Simulation summary

When Mn on Ga's site in InGaZnO4 (P2/m) (with its cations ordered, net spin 3 μB at charge +1 and 4 μB at charge 0) is calculated with DFT-HSE06 (remark: such values missed their lab check), the reorganisation energy λ for q = +1, starting at the q = 0 equilibrium geometry is 1.14 eV, the S_HR in charge state +1, from the geometry of charge state 0 is 31, the effective mode energy in charge state +1, one-dimensional +1/0 configuration coordinate is 32 meV, the reorganisation energy λ for q = 0, starting at the q = +1 equilibrium geometry is 1.36 eV, the S_HR in charge state 0, from the geometry of charge state +1 is 38 and the effective mode energy in charge state 0, one-dimensional +1/0 configuration coordinate is 32 meV. We ran r2SCAN with half a core hole on an O atom (neighbours Zn at 1.96 Å (which has 4 O), Zn at 2.02 Å (4 O), In at 2.09 Å (4 O), Zn at 2.10 Å (4 O); 2.3 Å from the defect) at an O vacancy (charge 0; the missing O was bonded to 2 In and 2 Zn; nearest metals Zn at 2.1 Å, In at 2.3 Å, Zn at 2.3 Å, In at 2.5 Å and Zn at 2.9 Å) in amorphous oxide with a metal composition of In:Ga:Zn = 5:1:6 (1 eV smearing, energy calibration from the experimental ZnO peak position) (remark: not checked against measurements; a learned potential made the glass; it may ionize in a larger cell) and found that its O K-edge XAS peak cross-section (1st of 3 peaks) is 0.97 Mb, its cross section at the 2nd of 3 maxima in the O K-edge NEXAFS is 0.99 Mb and its oxygen K-edge X-ray absorption cross section at peak 3 of 3 is 0.71 Mb. We ran PBE0-D3(BJ) on gaseous GeCl4(CO) and found that its r(Ge-Cl) between the central atom and the ligand is 2.115 Å, its r(Ge-C) between the central atom and the ligand is 3.814 Å, its IAO charge on the central Ge is 1.03 e and its Bader partial charge on the Ge centre is 1.99 e. When aluminum in place of an iridium atom in amorphous Ir45Ta55 (site average) is calculated with DFT-r2SCAN (remark: this method missed its lab check; a learned potential made the glass; only 2 sites gave a value; sites were chosen for an easy hop of the host's atom), the activation energy of the vacancy hop relative to that of Ir itself (difference in barriers minus vacancy binding) is 0.19 eV. We ran DFT-PBEsol on the (21-32) twin boundary in WC-type MoP (remark: not checked against measurements) and found that its W_sep is 3.05 J m-2. When the gas-phase oxidative addition CoCp(CO) + SiH2Cl2 → Co(SiH2Cl)CpCl(CO) is calculated with ωB97X-D3(BJ), the Hirshfeld (stockholder) charge of cobalt in the product is 0.01 e. We ran DFT (LDA) on antipolar orthorhombic (Pbca) Hf0.5Zr0.5O2 with Ce on 6.25% of the cation sites (clamped to the polar phase's (001) plane at +1% biaxial strain, in its own lowest orientation, one quasi-random Hf15Zr15Ce2O64 cell) (remark: not checked against measurements) and found that its relative energy with respect to the ferroelectric Pca2_1 film is -14.2 meV per formula unit. When NH3* → NH2* + H* on Rh(111) precovered with 4.0 Cl/nm² (periodic surface cell of 1.01 square nanometres) is calculated with harmonic transition-state theory on optB88-vdW//rev-vdW-DF2 (remark: the same calculation in rev-vdW-DF2 missed its lab check on clean surfaces' barriers), the log10 of the forward rate constant in s⁻¹ at 200 °C is -2.0, the log10 of the forward rate constant in s⁻¹ at 300 °C is 0.5, the log10 of the forward rate constant in s⁻¹ at 400 °C is 2.4, the log₁₀(k_−1/s⁻¹), reverse step, per site with θ = 1 for each reacting adsorbate, T = 300 °C is 4.6 and the log10 of the reactive sticking coefficient at 300 °C, neglecting site blocking by the layer is -6.0. When the dissociation of cyclo[C(CHC)CCCHCH]* into cyclo[CCCCHCH]* and CHC* on Ru(10-15) is calculated with optB88-vdW//rev-vdW-DF2 (remark: the same calculation in rev-vdW-DF2 missed its lab check), the E_a from the adsorbed reactant is 1.17 eV. We ran DFT-r2SCAN on an O atom (bonded to 1 In, 1 Ga and 1 Zn; 3.75 Å from the defect) at an O vacancy (charge +2; the missing O was bonded to 2 In and 2 Zn; nearest metals Zn at 1.8 Å, Zn at 2.1 Å, In at 2.3 Å, In at 2.7 Å and Ga at 3.3 Å) in amorphous oxide with a metal composition of In:Ga:Zn = 2:1:1 (remark: such values missed their lab check; a learned potential made the glass; includes a lasting rearrangement of the glass) and found that its C_Q (e²qQ/h) of ¹⁷O is 5.37 MHz and its quadrupole asymmetry parameter η is 0.22. We ran HSE06 (partly with r2SCAN force constants) + T-matrix and Boltzmann transport on P at the Sb position (P_Sb) in aluminium antimonide (with 1 × 10²⁰ cm⁻³ of charge-neutral defects) (remark: the same calculation in r2SCAN missed its lab check) and found that its lattice thermal conductivity κ_L at 200 K is 46.2 W m⁻¹ K⁻¹, its lattice thermal conductivity κ_L at 400 K is 26.0 W m⁻¹ K⁻¹ and its lattice thermal conductivity κ_L at 600 K is 18.1 W m⁻¹ K⁻¹. When CH3CHCHN(CH3)CH3 adsorbed on the Ni/Si termination of NiSi(111) is calculated with detailed balance with unit sticking on r2SCAN+rVV10//rev-vdW-DF2 (remark: the same calculation in rev-vdW-DF2 missed its lab check on binding energies), the log10 of the desorption rate constant in s⁻¹ at 200 °C is -4.5, the log10 of the desorption rate constant in s⁻¹ at 300 °C is -0.2 and the log10 of the desorption rate constant in s⁻¹ at 400 °C is 2.7. When gaseous FeF2(CO)3 (name: tricarbonyldifluoroiron) is calculated with ωB97X-D3(BJ), the centre-to-ligand Fe–F distance is 1.827 Å, the shortest center-to-ligand Fe-C distance is 2.171 Å, the longest center-to-ligand Fe–C distance is 2.366 Å, the C-Fe-C bond angle (min.) is 97 degrees, the largest angle subtended at Fe by two C atoms is 165 degrees and the smallest angle between Fe–C and Fe–F bonds at the same Fe atom is 88 degrees. We ran rev-vdW-DF2//r2SCAN+rVV10 on the reaction O-H* + Ru(EtCp)(NC4H4) → O-Ru(EtCp)* + pyrrole (Ru(EtCp)(NC4H4) = (ethylcyclopentadienyl)(pyrrolyl)ruthenium) on O-covered TiN(111) (1 ML O in the sites the next N layer would occupy), 1/3 of the O carrying H (0.93 nm² periodic slab model) (remark: not checked against measurements) and found that its ΔE_r for non-interacting reactants going to non-interacting products is -0.06 eV. We ran optB88-vdW//rev-vdW-DF2 on the reaction Mo((CH3)3CN)* → Mo(CH3C(CH2)(CH3)N)* + H* on Si-terminated Mo3Si(110) (remark: this method puts whole depositions too far uphill) and found that its reaction energy relative to isolated adsorbed species, without coadsorbate interactions is 0.66 eV. We ran HSE06 on r2SCAN+rVV10 geometries on Si-doped antipolar orthorhombic Pbca HfO2 with 12.5% of the cation sites occupied by Si (σ = 0, single SQS configuration, Hf28Si4O64) (remark: not checked against measurements; the monoclinic phase is strongly distorted) and found that its relative energy with respect to the monoclinic phase is 149.5 meV per formula unit.